Simulation summary

1. rock-salt ZnO in Fm-3m: PBE length of lattice vector a 4.326 Å, density 6.676 g/cc, mean nearest-neighbor separation 2.163 Å, minimum atomic pair distance r_min 2.163 Å [measured: a = 4.275 Å (rocksalt, powder, 298 K, quenched to 1 bar, X-ray diffraction), density = 6.91 g/cm³ (rock salt)]
2. Hg4Se3Te in P3m1, Ag substituting for Hg (site 1 of 4), 1 in 16: r2SCAN energy of substitution 0.38 eV